r2SCAN meta-GGA run on V4Si in R32 finished: formation energy per atom = -0.42 eV per atom
r2SCAN meta-GGA run on Al5GaMn3 in P4/nmm finished: formation energy per atom = -0.24 eV per atom